Formula	Space group	System	Theory	Smallest-magnitude principal value of the ¹³C hyperfine tensor [MHz]	Intermediate-magnitude principal value of the ¹³C hyperfine tensor [MHz]	Largest-magnitude principal value of the ¹³C hyperfine tensor [MHz]	Part of the ¹³C hyperfine constant a_iso due to core-electron spin polarization [MHz]
4H-SiC	-	cadmium substitutional on silicon (Cd(Si)), 4H polytype, charge -1, spin 1/2, on the hexagonal site of Si, about C1 symmetry, nucleus: C with 3 Si at 1.81 to 1.84 Å and 1 Cd at 2.15 Å, 3.5 Å from the atom with the most spin	HSE06	-0.63	-0.86	45.9	-18.0
C	Fd-3m	Al on C's site next to Al on C's site, charge +1, spin 1/2, about Cs symmetry, nucleus: C with 4 C at 1.53 to 1.56 Å, 2.4 Å from the atom with the most spin	HSE06	10.9	11.2	25.0	-4.86